compound	theory	remark	0 K thermochemical threshold energy [eV]
gas-phase dissociative electron attachment e⁻ + FeCpCl(CO) → FeCp(CO)⁻ + Cl	r2SCAN-D4//ωB97X-D3(BJ)	not checked against measurements; a ground state's spin is unsure	2.62
the gas-phase dissociative electron attachment e⁻ + GeMe3(NHtBu) → GeMe3 + NHtBu⁻	r2SCAN-D4//ωB97X-D3(BJ)	not checked against measurements	2.61
gas-phase dissociative electron attachment e⁻ + Sn(NHMe)(NEtMe) → Sn(NHMe) + NEtMe⁻	r2SCAN-D4//ωB97X-D3(BJ)	not checked against measurements	1.93
electron-impact dissociative attachment of SeO2Br gas forming SeOBr and O⁻	PBE0-D3(BJ)//ωB97X-D3(BJ)	not checked against measurements	1.07
fragmentation of a free Sn(OAc) molecule into Sn⁺ + OAc⁻ by inelastic electron scattering	ωB97M-V//ωB97X-D3(BJ)	not checked against measurements	7.91
electron-impact dissociative attachment of SnCl(OH)2 gas forming Sn(OH)2 and Cl⁻	B2GP-PLYP-D3(BJ)//ωB97X-D3(BJ)	not checked against measurements	-1.79
gas-phase dissociative electron attachment e⁻ + B(CH2SiMe3)Cl2 → BCl2 + CH2SiMe3⁻	B2GP-PLYP-D3(BJ)//ωB97X-D3(BJ)	not checked against measurements	3.81
the gas-phase dissociative ionization e⁻ + BMe2Cl → BMeCl⁺ + CH3 + 2 e⁻	PBE0-D3(BJ)//ωB97X-D3(BJ)	not checked against measurements	11.11